DFT results

Within DFT (PBEsol), La2SbSe (C2/m) is found to have a DOS near E_F (about ±0.4 eV) of 0.457 states/eV per atom.
calcium platinum lead oxide (CaPtPb2O6) (Cmmm) (+1.5% [100] uniaxial strain) was studied in DFT (PBEsol), where its E(ε) − E(0) equals 1.587 meV atom⁻¹ and its uniaxial stress (tension positive) equals 2.365 GPa.
Within DFT (r2SCAN), indium aluminum arsenide (In3AlAs4) (P3m1) is found to have a theoretical energy gap of 0.5 eV.
Al3AsGaN3 (P3m1) was studied in hybrid DFT (HSE06), where its lowest zone-center optical phonon frequency (negative if imaginary) equals 68.61 cm-1.